Simulation summary

| Crystal | Space group | Case | Theory | Remark | Result |
|---|---|---|---|---|---|
| zinc-blende InP | F-43m | interstitial Al | DD-RSH-CAM | a lower state may be missing; this method missed its lab check on levels | ZPL (h⁺ capture at q = +2) 0.81 eV; lattice relaxation energy for hole capture by the +2 charge state 0.18 eV; average vibrational quantum for hole capture by a center of charge +2 28 meV; lower bound on the Huang–Rhys factor S for hole capture in charge state +2 6.5; classical barrier for nonradiative hole capture in charge state +2 0.55 eV; vertical emission energy for radiative hole capture by the +2 state 0.63 eV |
| uncovered Ru(0001) surface | - | reaction N2H4 → NH2* + NH2* (dissociative adsorption), in-plane supercell area 1.01 nm² | r2SCAN+rVV10 | - | d(N–N) at the TS (bond cleaved) 1.90 Å; lower-bound estimate of the transition structure's imaginary frequency 425 cm⁻¹ |
| reaction Co(tmeda)Cl2* → Co(CH3N(CH3)CH2CHN(CH3)CH3)Cl2* + H* on Si-terminated CoSi2(111) | - | tmeda: tetramethylethylenediamine | harmonic transition-state theory on rev-vdW-DF2 | this method missed its lab check on barriers; the path may rise further; the barrier may be too low, as DFT didn't follow the whole path; only an estimate, as no saddle converged | log₁₀ of the forward rate constant k$_{f}$ (s⁻¹) at 200 °C -4.4; log₁₀ of the forward rate constant k$_{f}$ (s⁻¹) at 300 °C -1.8; log₁₀ of the forward rate constant k$_{f}$ (s⁻¹) at 400 °C 0.1; log10 of the reactive sticking coefficient at 300 °C -2.8 |
| InGaZnO$_{4}$ (amorphous) | - | Ga atom (bonded to 5 O; 3.51 Å from the defect) at interstitial H (charge -1; as a hydroxyl; nearest metals Ga at 2.3 Å, Ga at 2.4 Å, Zn at 2.4 Å, In at 2.6 Å and Zn at 2.7 Å) | r2SCAN | such values missed their lab check; a learned potential made the glass; it may ionize in a larger cell; metals trap two of the electrons, and in HSE06 such forms are almost never as stable as charge +1; includes a lasting rearrangement of the glass | ⁷¹Ga C_Q 14.9 MHz; asymmetry parameter η of the electric field gradient tensor 0.83 |
| hydrolysis of the Si–O bond in Si(OH)$_{3}$-OZr(OH)$_{3}$ (zirconium silicate cluster model) by water in aqueous solution | - | extra explicit H2O: 3, medium: pure water, mechanism: associative | r2SCAN-D4/SMD//B3LYP-D4 | this method missed its lab check; includes the metal's uptake of water; the metal may hold too few waters; forms with a further bridge, which can be much lower, were left out | ΔG$_{RC}$ relative to isolated reactants (T = 25 °C) -44.4 kJ/mol; ΔG at 25 °C from the separated reactants to the first transition state (Si–O bond formation with hydrogen transfer) 27.0 kJ/mol; relative Gibbs energy of the intermediate adduct (25 °C, separated reactants taken as zero) 5.4 kJ/mol; Gibbs free energy change ΔG on going from the separated reactants to the second TS (Si–O scission) at 25 °C 19.3 kJ/mol; free energy of the product complex with respect to the isolated reactants at 25 °C -19.8 kJ/mol |
| pseudomorphic iridium on hafnium (0001) | - | 2 ML coverage | r2SCAN+rVV10 | the slab's magnetism may be an artefact | E$_{vac}$ − E$_{F}$ 5.17 eV; shortest interfacial bond length to substrate Hf 2.69 Å; abs(μ$_{spin}$) per atom (Hirshfeld, top layer) 1.38 μB; surface d-band center vs. E$_{F}$, top layer -1.59 eV |
| wurtzite AlN(0001) capacitor with short-circuited Al(001) electrodes | - | single-domain film of 8 cation layers, abrupt interfaces, fcc-Al coherently strained to the film | r2SCAN+rVV10 | not checked against measurements | bulk ⟨Δz⟩ (mean out-of-plane polar cation–anion offset) 0.59 Å |
| indium- and niobium-codoped Hf$_{0.5}$Zr$_{0.5}$O$_{2}$, space group Pbcn (No. 60), cation-site fractions 12.5% In and 12.5% Nb | - | fully relaxed, single Hf$_{12}$Zr$_{12}$In$_{4}$Nb$_{4}$O$_{64}$ SQS | r2SCAN | not checked against measurements | shortest cell edge in the pseudocubic setting 4.921 Å; second-longest pseudocubic lattice parameter 5.221 Å; long-axis lattice parameter of the pseudocubic cell 5.749 Å |